Relaxed structures from a DFT study of interstitial H in Y2O3 (Ia-3)

They can include metastable forms and reference structures, such as a clean host or a free molecule. Learned potentials proposed many of the starting structures, and made any amorphous part.

A periodic cell (HO96Y64, charge -1), relaxed in HSE06:
161
Lattice="0 -10.6089 -10.6089 -10.6089 10.6089 0 10.6089 0 -10.6089" pbc="T T T"
O 6.795 -6.684 -20.172
O 9.543 -9.12 -19.828
O 1.368 -1.052 -19.719
Y 7.608 -5.303 -18.562
Y -2.306 0.002 -18.561
Y 5.301 -2.642 -18.233
Y 0.002 2.656 -18.227
O 9.225 -6.349 -17.401
O 3.923 -4.261 -17.408
O 1.375 1.046 -17.395
O 6.344 -6.796 -17.294
O 1.043 -3.816 -17.294
O -1.039 -1.489 -17.291
O 6.791 -3.923 -16.958
O 3.821 -1.386 -16.952
O -1.497 1.38 -16.949
Y 7.934 -7.612 -15.892
Y 0.004 -5.308 -15.91
Y 5.306 -5.323 -15.896
Y 2.656 -3.003 -15.917
Y -2.651 -2.307 -15.915
Y -0.003 0.005 -15.914
Y 5.303 -0.001 -15.912
Y 2.65 2.303 -15.913
O 3.794 -6.697 -14.862
O -1.489 -3.925 -14.871
O 9.122 -3.92 -14.87
O 1.494 -1.378 -14.872
O -3.831 1.369 -14.867
O 3.908 -9.612 -14.554
O 4.263 -3.81 -14.536
O -4.253 -1.499 -14.545
O 6.351 -1.49 -14.535
O 1.044 1.492 -14.53
O -1.046 3.814 -14.532
O 6.674 -6.355 -14.414
O 1.379 -4.25 -14.43
O -1.373 -1.049 -14.426
O 3.922 1.043 -14.417
Y 0.002 -2.652 -13.612
Y 5.213 -8.033 -13.541
Y -2.301 -5.301 -13.258
Y 3.01 -5.287 -13.258
Y -2.989 0 -13.26
Y 2.302 0.003 -13.262
Y 7.601 0.002 -13.263
Y -2.314 5.302 -13.266
Y -0.017 -7.96 -12.904
Y -5.298 -2.662 -12.919
Y 5.306 -2.645 -12.912
Y 0.001 2.654 -12.913
O 1.392 -6.356 -12.119
O -3.919 -4.266 -12.093
O 6.694 -4.238 -12.099
O -6.7 -1.148 -12.122
O 3.924 -1.032 -12.102
O -1.35 1.038 -12.102
H -6.75 1.446 -12.055
O 1.383 4.26 -12.101
O 4.307 -6.664 -12.006
O -1.044 -3.811 -11.991
O 1.045 -1.488 -11.992
O -4.157 1.513 -12.005
O 6.336 1.493 -11.99
O 4.262 3.808 -11.991
O -1.035 6.801 -11.989
O -1.495 -6.682 -11.65
O 3.818 -3.885 -11.651
O -3.834 -1.365 -11.667
O 6.794 -1.375 -11.652
O 1.496 1.382 -11.652
O -1.482 3.93 -11.655
O 1.359 -9.212 -11.606
Y 2.729 -7.677 -10.7
Y -5.412 0.107 -10.716
Y 0.018 -5.322 -10.608
Y 5.308 -5.281 -10.601
Y -2.662 -2.986 -10.613
Y -7.956 -2.316 -10.609
Y 2.651 -2.297 -10.611
Y 0.002 0.002 -10.608
Y 5.303 0.002 -10.611
Y 10.585 -0.008 -10.606
Y -2.643 2.309 -10.603
Y 7.95 2.302 -10.607
Y 2.652 3.003 -10.612
Y 0 5.307 -10.614
Y -2.647 7.611 -10.611
O 1.492 -3.924 -9.57
O -1.49 -1.379 -9.566
O 3.811 1.38 -9.578
O -3.805 3.936 -9.557
O 1.487 6.678 -9.561
O -6.817 1.395 -9.461
O -1.507 9.22 -9.548
O 1.05 -6.805 -9.239
O -4.261 -3.814 -9.231
O -6.362 -1.471 -9.244
O 4.261 -1.49 -9.234
O -1.039 1.484 -9.223
O 1.041 3.81 -9.232
O -4.243 6.811 -9.221
O -1.381 -4.26 -9.123
O 1.379 -1.046 -9.119
O 6.679 1.043 -9.119
O -3.939 1.058 -9.139
O -6.674 4.257 -9.136
O 3.921 4.26 -9.121
O -1.377 6.344 -9.12
Y -0.002 -2.656 -8.306
Y -5.305 2.651 -8.293
Y 5.303 2.654 -8.312
Y -0.002 7.955 -8.302
Y 2.308 -5.326 -7.979
Y -2.319 0.004 -7.967
Y 3.002 -0.002 -7.964
Y -2.998 5.306 -7.955
Y 2.302 5.303 -7.957
Y -7.614 -0.006 -7.948
Y -0.004 2.649 -7.606
Y -5.306 7.952 -7.611
O -3.926 -1.043 -6.795
O 1.378 1.041 -6.8
O -1.38 4.262 -6.793
O -6.684 6.339 -6.801
O -3.916 9.548 -6.812
O 1.044 -3.817 -6.689
O -1.044 -1.487 -6.686
O -6.342 1.493 -6.655
O 4.263 1.486 -6.724
O -4.256 3.817 -6.678
O 3.815 -1.39 -6.371
O -9.119 3.923 -6.351
O 1.484 3.926 -6.359
O -1.494 1.382 -6.349
O -3.816 6.681 -6.344
Y -0.002 -5.303 -5.307
Y -2.649 -2.304 -5.306
Y 0.017 -0.001 -5.287
Y 5.313 -0.003 -5.328
Y 2.655 2.294 -5.322
Y -2.653 3.002 -5.303
Y -5.309 5.305 -5.307
Y -7.961 7.618 -5.303
O 1.5 -1.37 -4.254
O -3.817 1.383 -4.26
O -6.796 3.921 -4.26
O 1.051 1.51 -3.913
O -1.054 3.821 -3.926
O -6.351 6.786 -3.93
O -1.381 -1.039 -3.813
O -3.927 4.263 -3.81
O -9.227 6.351 -3.814
Y 0.021 -2.63 -2.997
Y -5.307 2.653 -3.003
Y -7.608 5.304 -2.654
Y 2.372 0.091 -2.576
O -1.419 1.042 -1.487
O -9.562 9.136 -1.369
O -6.797 6.654 -1.038
Y -5.304 5.302 -0.002

A periodic cell (HO96Y64, charge +1), relaxed in HSE06:
161
Lattice="0 -10.6089 -10.6089 -10.6089 10.6089 0 10.6089 0 -10.6089" pbc="T T T"
O 6.796 -6.694 -20.169
O 9.56 -9.119 -19.836
O 1.379 -1.046 -19.727
Y 7.609 -5.305 -18.565
Y -2.309 -0.002 -18.57
Y 5.305 -2.654 -18.221
Y -0.002 2.652 -18.217
O 9.227 -6.349 -17.401
O 3.922 -4.263 -17.409
O 1.379 1.046 -17.405
O 6.345 -6.802 -17.295
O 1.04 -3.818 -17.298
O -1.047 -1.487 -17.296
O 6.794 -3.927 -16.958
O 3.817 -1.38 -16.959
O -1.497 1.38 -16.963
Y 7.957 -7.607 -15.913
Y 5.304 -5.303 -15.917
Y 10.605 -5.308 -15.914
Y 2.65 -2.999 -15.921
Y -2.63 -2.287 -15.887
Y -5.3 0.018 -15.893
Y -0.001 0.006 -15.922
Y 2.648 2.303 -15.92
O 3.813 -6.683 -14.867
O -1.49 -3.923 -14.868
O 9.122 -3.922 -14.87
O 1.483 -1.38 -14.877
O -3.818 1.382 -14.866
O 4.257 -3.814 -14.537
O -4.267 -1.486 -14.527
O 6.358 -1.49 -14.537
O 1.04 1.495 -14.538
O -1.046 3.818 -14.532
O 3.924 -9.559 -14.42
O 6.683 -6.345 -14.423
O 1.379 -4.26 -14.427
O -1.384 -1.038 -14.423
O 3.924 1.041 -14.426
Y 5.308 -7.951 -13.604
Y -0.01 -2.657 -13.625
Y -2.302 -5.306 -13.258
Y 2.997 -5.308 -13.27
Y 2.293 0.011 -13.283
Y 7.625 0.001 -13.282
Y -2.308 5.309 -13.264
Y -3.002 0.004 -13.25
Y 0.004 -7.957 -12.917
Y -5.304 -2.654 -12.904
Y 5.301 -2.648 -12.931
Y -0.004 2.659 -12.914
O 1.381 -6.348 -12.1
O -3.921 -4.264 -12.094
O 6.681 -4.247 -12.095
O -6.684 -1.045 -12.096
O 3.904 -1.041 -12.101
O -1.379 1.048 -12.09
O 1.379 4.259 -12.088
O 4.26 -6.787 -11.989
O -1.04 -3.818 -11.99
O 1.014 -1.485 -12.01
O -4.258 1.497 -11.985
O 6.362 1.509 -12.008
O 4.256 3.797 -11.983
O -1.048 6.802 -11.989
O 1.491 -9.227 -11.656
O -1.488 -6.687 -11.655
O 3.813 -3.915 -11.657
O 6.772 -1.363 -11.652
O 1.49 1.38 -11.658
O -1.494 3.929 -11.655
O -3.81 -1.379 -11.646
Y 2.559 -2.337 -10.7
Y 5.319 0.093 -10.704
Y 2.65 -7.609 -10.608
Y -0.008 -5.316 -10.607
Y 5.297 -5.314 -10.62
Y -2.648 -3 -10.607
Y -7.957 -2.306 -10.606
Y -10.604 0.001 -10.609
Y -5.305 0.002 -10.604
Y -0.003 0.017 -10.61
Y -2.653 2.312 -10.607
Y 7.976 2.311 -10.607
Y 2.642 2.996 -10.607
Y -0.008 5.307 -10.608
Y 5.308 5.297 -10.606
Y -2.647 7.624 -10.619
H 5.047 -2.375 -9.714
O 1.482 -3.93 -9.58
O -1.465 -1.378 -9.562
O 3.801 1.318 -9.556
O -6.793 1.384 -9.563
O -3.812 3.951 -9.562
O 1.48 6.683 -9.564
O -1.491 9.232 -9.569
O 4.428 -1.699 -9.358
O 1.046 -6.795 -9.226
O -4.258 -3.82 -9.23
O -6.349 -1.488 -9.228
O -1.038 1.492 -9.228
O 1.039 3.814 -9.228
O -4.34 6.884 -9.236
O -1.378 -4.257 -9.113
O 1.455 -1.065 -9.144
O 6.671 1.032 -9.142
O -3.919 1.057 -9.117
O 3.922 4.232 -9.116
O -6.684 4.266 -9.121
O -1.411 6.358 -9.125
Y 0.006 -2.657 -8.306
Y 5.309 2.649 -8.299
Y -5.307 2.654 -8.302
Y -0.003 7.959 -8.306
Y 2.304 -5.31 -7.957
Y -7.609 0 -7.958
Y -2.301 0.001 -7.957
Y -2.999 5.299 -7.951
Y 2.303 5.303 -7.958
Y 2.96 0.038 -7.909
Y -0.008 2.663 -7.609
Y -5.26 7.904 -7.436
O -3.919 -1.047 -6.8
O 1.388 1.041 -6.806
O -1.39 4.267 -6.805
O -6.684 6.324 -6.754
O -3.918 9.567 -6.761
O 1.05 -3.817 -6.689
O -1.033 -1.488 -6.689
O -6.348 1.493 -6.685
O 4.248 1.49 -6.678
O -4.259 3.816 -6.681
O 3.813 -1.387 -6.399
O -9.118 3.925 -6.351
O -1.482 1.383 -6.35
O 1.483 3.921 -6.349
O -3.801 6.671 -6.318
Y -2.649 -2.309 -5.313
Y -5.303 -0.002 -5.313
Y -0.005 -0.002 -5.297
Y 2.65 2.319 -5.288
Y -2.649 2.997 -5.303
Y -5.311 5.272 -5.272
Y 0 5.306 -5.306
Y -7.971 7.596 -5.29
O 1.497 -1.379 -4.265
O -3.811 1.377 -4.264
O -6.799 3.919 -4.249
O 1.046 1.491 -3.929
O -1.044 3.815 -3.929
O -6.348 6.793 -3.917
O -1.374 -1.044 -3.819
O -3.922 4.25 -3.807
O -9.227 6.347 -3.813
Y 0.002 -2.654 -2.999
Y -5.31 2.654 -3.012
Y 2.307 -0.001 -2.647
Y -7.612 5.303 -2.639
O -1.378 1.044 -1.493
O -9.563 9.12 -1.382
O -6.793 6.678 -1.036

A periodic cell (HO96Y64, net moment 1 μB), relaxed in HSE06:
161
Lattice="0 -10.6089 -10.6089 -10.6089 10.6089 0 10.6089 0 -10.6089" pbc="T T T"
Y 5.308 -5.31 -21.213
O 6.796 -6.692 -20.168
O 9.562 -9.119 -19.837
O 1.382 -1.046 -19.728
Y 7.62 -5.301 -18.57
Y -2.307 0 -18.566
Y 5.307 -2.657 -18.217
Y 0.003 2.66 -18.226
O 9.23 -6.348 -17.4
O 3.925 -4.266 -17.409
O 1.381 1.046 -17.406
O 6.346 -6.801 -17.292
O 1.039 -3.821 -17.328
O -1.042 -1.489 -17.295
O 6.797 -3.927 -16.956
O 3.822 -1.382 -16.965
O -1.494 1.381 -16.962
Y 7.956 -7.607 -15.912
Y 5.29 -5.306 -15.899
Y 2.648 -3.011 -15.928
Y -2.608 -2.292 -15.866
Y -5.298 0.019 -15.895
Y -0.003 -0.009 -15.905
Y 5.301 -0.008 -15.914
Y 2.645 2.301 -15.92
Y 0 5.302 -15.913
O 3.805 -6.675 -14.862
O -1.476 -3.935 -14.865
O 9.126 -3.919 -14.868
O 1.499 -1.391 -14.877
O -3.821 1.386 -14.866
O 1.391 -4.317 -14.539
O 4.256 -3.799 -14.522
O -4.265 -1.486 -14.525
O 6.366 -1.485 -14.534
O 1.037 1.5 -14.539
O -1.046 3.819 -14.532
O 3.924 -9.559 -14.42
O 6.685 -6.342 -14.419
O -1.376 -1.039 -14.415
O 3.924 1.049 -14.428
Y 5.289 -7.932 -13.6
Y 0.073 -2.724 -13.571
Y -2.31 -5.306 -13.257
Y -2.992 0.004 -13.252
Y 2.281 0.02 -13.276
Y 7.624 0.002 -13.276
Y -2.301 5.312 -13.263
Y 2.946 -5.222 -13.198
Y 0.002 -7.962 -12.922
Y -5.303 -2.652 -12.903
Y 5.311 -2.649 -12.916
Y -0.005 2.664 -12.912
O 1.391 -6.421 -12.115
O -3.944 -4.27 -12.096
O 6.716 -4.249 -12.09
O -6.686 -1.046 -12.097
O 3.892 -1.044 -12.112
O -1.389 1.072 -12.09
O 1.38 4.271 -12.09
O 4.259 -6.774 -11.977
O -1.117 -3.805 -11.998
O 0.948 -1.359 -12.028
O -4.268 1.501 -11.984
O 6.359 1.509 -12.005
O 4.258 3.8 -11.984
O -1.036 6.806 -11.986
O 1.494 -9.249 -11.651
O -1.476 -6.679 -11.666
O 1.488 1.416 -11.654
O -1.494 3.936 -11.653
O 3.937 -3.897 -11.589
O -3.816 -1.374 -11.648
O 6.776 -1.361 -11.645
Y 2.475 -2.406 -10.798
Y 0.065 -5.243 -10.678
Y 5.306 0.083 -10.701
Y 2.652 -7.617 -10.607
Y -2.653 -2.995 -10.602
Y -7.955 -2.304 -10.607
Y -10.604 0 -10.61
Y -5.304 0.003 -10.607
Y -0.005 0.037 -10.6
Y -2.657 2.313 -10.607
Y 7.984 2.323 -10.608
Y 2.644 3.003 -10.607
Y -5.286 5.284 -10.613
Y -0.005 5.309 -10.608
Y -2.643 7.62 -10.612
H 4.969 -2.387 -9.761
O -1.477 -1.367 -9.553
O 3.801 1.322 -9.558
O -6.792 1.377 -9.558
O 1.486 6.683 -9.573
O -1.49 9.234 -9.566
O 1.497 -3.923 -9.495
O -3.795 3.936 -9.542
O 4.412 -1.696 -9.353
O 1.059 -6.786 -9.234
O -4.263 -3.824 -9.225
O -6.346 -1.493 -9.229
O 1.432 -1.065 -9.16
O -1.058 1.509 -9.218
O 1.039 3.814 -9.233
O -4.305 6.862 -9.216
O -1.37 -4.245 -9.123
O -3.924 1.048 -9.116
O 6.672 1.033 -9.141
O 3.925 4.233 -9.114
O -6.671 4.256 -9.11
O -1.401 6.356 -9.122
Y 0.007 -2.655 -8.297
Y -5.305 2.649 -8.297
Y 5.31 2.646 -8.296
Y 0.001 7.96 -8.31
Y 2.312 -5.312 -7.951
Y -7.607 -0.003 -7.956
Y -2.305 0.001 -7.954
Y 2.303 5.302 -7.962
Y 2.955 0.013 -7.933
Y -2.996 5.299 -7.947
Y -0.007 2.656 -7.612
Y -5.249 7.906 -7.449
O -3.92 -1.046 -6.795
O 1.389 1.027 -6.814
O -1.396 4.247 -6.818
O -3.911 9.567 -6.758
O 1.047 -3.813 -6.663
O -1.038 -1.487 -6.68
O -6.347 1.489 -6.682
O 4.248 1.484 -6.683
O -4.263 3.815 -6.675
O -6.674 6.327 -6.749
O 3.816 -1.39 -6.402
O 1.484 3.91 -6.37
O -1.48 1.377 -6.342
O -9.121 3.922 -6.344
O -3.795 6.671 -6.308
Y -2.649 -2.308 -5.309
Y 0.001 -0.003 -5.299
Y 2.656 2.327 -5.288
Y -2.65 2.992 -5.303
Y -5.307 5.276 -5.272
Y -0.007 5.3 -5.326
Y -7.965 7.597 -5.292
O 1.501 -1.382 -4.264
O -3.812 1.375 -4.262
O -6.802 3.921 -4.251
O 1.048 1.484 -3.934
O -1.051 3.805 -3.937
O -6.347 6.794 -3.914
O -1.371 -1.042 -3.813
O -3.928 4.245 -3.807
O -9.224 6.347 -3.807
Y 0.006 -2.653 -2.999
Y -5.312 2.654 -3.012
Y 2.308 -0.001 -2.648
Y -7.609 5.306 -2.639
O -1.381 1.04 -1.487
O -9.563 9.116 -1.382
O -6.797 6.679 -1.034

A periodic cell (HO96Y64, net moment 1 μB), relaxed in HSE06:
161
Lattice="0 -10.6089 -10.6089 -10.6089 10.6089 0 10.6089 0 -10.6089" pbc="T T T"
O 6.794 -6.685 -20.175
O 9.561 -9.12 -19.837
O 1.378 -1.047 -19.728
Y 7.607 -5.304 -18.567
Y -2.304 0.001 -18.566
Y 5.304 -2.651 -18.221
Y -0.001 2.653 -18.219
O 9.227 -6.348 -17.405
O 3.923 -4.26 -17.406
O 1.379 1.044 -17.403
O 6.348 -6.794 -17.296
O 1.043 -3.815 -17.295
O -1.044 -1.49 -17.295
O 6.793 -3.923 -16.96
O 3.815 -1.382 -16.958
O -1.491 1.381 -16.958
Y 7.955 -7.607 -15.914
Y 5.304 -5.305 -15.915
Y 2.652 -3.001 -15.916
Y -2.651 -2.305 -15.915
Y 0 0.001 -15.914
Y 2.651 2.304 -15.914
O 3.813 -6.688 -14.869
O -1.49 -3.924 -14.871
O 9.118 -3.923 -14.871
O 1.49 -1.38 -14.871
O -3.817 1.38 -14.872
O 3.921 -9.577 -14.452
O 4.26 -3.814 -14.535
O -4.258 -1.491 -14.537
O 6.348 -1.49 -14.534
O 1.044 1.49 -14.534
O -1.045 3.815 -14.534
O 6.684 -6.348 -14.425
O 1.38 -4.259 -14.426
O -1.38 -1.045 -14.425
O 3.923 1.044 -14.424
Y 5.299 -7.962 -13.612
Y 0 -2.652 -13.611
Y -2.304 -5.304 -13.262
Y 3.001 -5.299 -13.264
Y -2.997 -0.001 -13.264
Y 2.303 0 -13.262
Y 7.606 0 -13.263
Y -2.305 5.305 -13.263
Y -0.005 -7.955 -12.913
Y -5.302 -2.657 -12.917
Y 5.304 -2.651 -12.914
Y 0 2.652 -12.914
O 1.383 -6.35 -12.102
O -3.923 -4.261 -12.1
O 6.686 -4.257 -12.099
O -6.691 -1.068 -12.107
O 3.924 -1.043 -12.1
O -1.377 1.044 -12.1
O 1.381 4.26 -12.1
O 4.272 -6.767 -11.993
O -1.045 -3.813 -11.991
O 1.044 -1.489 -11.991
H -6.743 1.439 -12.048
O -4.237 1.497 -11.996
O 6.347 1.49 -11.991
O 4.26 3.814 -11.991
O -1.043 6.795 -11.991
O -1.491 -6.684 -11.654
O 3.815 -3.919 -11.654
O -3.819 -1.377 -11.656
O 6.794 -1.38 -11.654
O 1.49 1.381 -11.654
O -1.489 3.925 -11.654
O 1.462 -9.226 -11.642
Y 2.657 -7.607 -10.615
Y 0 -5.304 -10.61
Y 5.307 -5.296 -10.605
Y -2.654 -2.998 -10.611
Y -7.959 -2.308 -10.609
Y 2.651 -2.302 -10.61
Y -5.316 0.012 -10.621
Y 0 0 -10.61
Y 5.304 0 -10.61
Y 10.6 -0.005 -10.607
Y -2.648 2.307 -10.607
Y 7.955 2.304 -10.61
Y 2.652 3.001 -10.61
Y 0 5.304 -10.611
Y -2.651 7.608 -10.611
O 1.489 -3.923 -9.567
O -1.491 -1.38 -9.566
O 3.814 1.38 -9.567
O -3.814 3.926 -9.563
O 1.489 6.684 -9.565
O -1.494 9.226 -9.562
O -6.802 1.386 -9.542
O 1.043 -6.794 -9.23
O -4.261 -3.814 -9.231
O -6.351 -1.485 -9.234
O 4.26 -1.49 -9.23
O -1.044 1.49 -9.228
O 1.043 3.814 -9.23
O -4.257 6.798 -9.228
O -1.382 -4.259 -9.122
O 1.38 -1.044 -9.12
O -3.929 1.046 -9.125
O 6.684 1.044 -9.12
O -6.685 4.262 -9.122
O 3.923 4.26 -9.121
O -1.38 6.348 -9.12
Y -0.001 -2.652 -8.307
Y -5.304 2.654 -8.302
Y 5.304 2.653 -8.308
Y -0.001 7.955 -8.305
Y 2.302 -5.305 -7.959
Y -7.612 -0.003 -7.953
Y -2.307 0 -7.96
Y 3.001 0 -7.959
Y -2.999 5.305 -7.956
Y 2.303 5.304 -7.958
Y -0.002 2.652 -7.609
Y -5.305 7.955 -7.61
O -3.925 -1.044 -6.796
O 1.379 1.044 -6.796
O -1.381 4.261 -6.795
O -6.686 6.347 -6.796
O -3.922 9.561 -6.799
O 1.043 -3.814 -6.687
O -1.046 -1.488 -6.687
O -6.348 1.49 -6.682
O 4.26 1.489 -6.691
O -4.26 3.815 -6.685
O 3.815 -1.382 -6.353
O -1.492 1.381 -6.35
O 1.489 3.924 -6.351
O -9.12 3.924 -6.35
O -3.815 6.685 -6.349
Y -0.001 -5.304 -5.306
Y -2.653 -2.303 -5.306
Y -5.305 0 -5.305
Y -0.001 0 -5.305
Y 5.309 -0.003 -5.314
Y 2.65 2.303 -5.311
Y -2.653 3.001 -5.305
Y -5.306 5.304 -5.306
Y 0 5.304 -5.306
Y -7.957 7.609 -5.306
O 1.489 -1.38 -4.262
O -3.815 1.381 -4.262
O -6.795 3.923 -4.261
O 1.045 1.491 -3.922
O -1.046 3.816 -3.925
O -6.349 6.793 -3.927
O -1.382 -1.043 -3.816
O -3.924 4.261 -3.815
O -9.229 6.349 -3.816
Y 0 -2.651 -3.003
Y -5.306 2.652 -3.002
Y -7.609 5.304 -2.654
Y 2.302 0.005 -2.648
O -1.386 1.044 -1.491
O -9.567 9.121 -1.381
O -6.795 6.681 -1.045
Y -5.305 5.304 -0.002
